First-principles data

- monoclinic Sn(SeO3)2 (stannic selenite) (P2_1/c, monoclinic), F_O defect, at (0.28, 0.16, 0.2) on a 4e lattice site: r2SCAN with HSE06 band edges (+1/0) defect level above the top of the valence band 2.46 eV, (+1/0) defect level below the bottom of the conduction band 2.49 eV, (0/-1) defect level above the top of the valence band 3.67 eV, (0/-1) defect level below the bottom of the conduction band 1.28 eV
- monoclinic ZrO2 (P21/c), C on O's site next to Ca on Zr's site: PBE0 (remark: the host may rearrange around C_O–Ca_Zr(+2); the host may rearrange around C_O–Ca_Zr(+1)) (+2/+1) defect level above the top of the valence band 3.52 eV
- DyPSe3S (P-1), Br on Se's site, site 2i at 0.43 0.26 0.38: r2SCAN+rVV10 with HSE06 band edges (remark: 4f levels left out) (+1/0) defect level above the top of the valence band 1.17 eV, (+1/0) defect level below the bottom of the conduction band 0.95 eV, (0/-1) defect level above the top of the valence band 1.36 eV, (0/-1) defect level below the bottom of the conduction band 0.77 eV
- triclinic Ta3Bi7O18 (P1, triclinic), O_i defect: HSE06 (remark: further charges may be stable) (0/-2) defect level above the top of the valence band 1.31 eV, (0/-2) defect level below the bottom of the conduction band 2.35 eV
- hexagonal Al3BC3 (P6_3cm, hexagonal), Al_i defect: HSE06 (0/-1) defect level above the top of the valence band 1.66 eV, (0/-1) defect level below the bottom of the conduction band 0.92 eV, (-1/-2) defect level above the top of the valence band 2.23 eV, (-1/-2) defect level below the bottom of the conduction band 0.34 eV, (-2/-3) defect level above the top of the valence band 2.48 eV, (-2/-3) defect level below the bottom of the conduction band 0.09 eV
- monoclinic RbHSO4 (rubidium hydrogen sulphate) (Pc, monoclinic), V_O defect, 2a (0.5, 0.19, 0.08): r2SCAN with HSE06 band edges (remark: further charges may be stable) (+2/+1) defect level above the top of the valence band 0.95 eV, (+2/+1) defect level below the bottom of the conduction band 6.42 eV, (+1/0) defect level above the top of the valence band 1.59 eV, (+1/0) defect level below the bottom of the conduction band 5.78 eV
- scheelite-type scandium orthovanadate (I4_1/a, tetragonal), Si_V defect: r2SCAN with HSE06 band edges (0/-1) defect level above the top of the valence band 0.87 eV, (0/-1) defect level below the bottom of the conduction band 3.11 eV
- monoclinic HfZrO4 (hafnium zirconate) (Pc, monoclinic), W_Hf defect, chemically ordered alloy: PBE0 (+2/+1) defect level above the top of the valence band 3.44 eV, (+1/0) defect level above the top of the valence band 3.82 eV, (0/-1) defect level above the top of the valence band 5.13 eV